Calculated properties

As measured, HfC (phase not stated) has a mean surface energy of 1.825 J/m² (1773 K, multiphase equilibrium). PET-MAD-S 1.6 (machine-learned potential) predicts that rocksalt hafnium carbide(110) surface (Fm-3m, cubic) (13.0-Å-thick slab) has a γ_surf of 3.8 J/m^2.
SCAN predicts that the (11-20) surface of alpha-GeTe (R3m) (6.2 Å film) (remark: doubtful: it includes the strain energy of another functional's geometry) has a γ_surf of 0.4 J/m^2.